DFT results

post-reaction complex of the abstraction ReF$_6$ + CH$_3$ → ReF$_5$ + CH$_3$F in the gas phase, spin triplet; ωB97X-V; net Hirshfeld charge on the first reactant moiety: -0.28 e; net unpaired spin population on the atoms from the first reactant: 2.00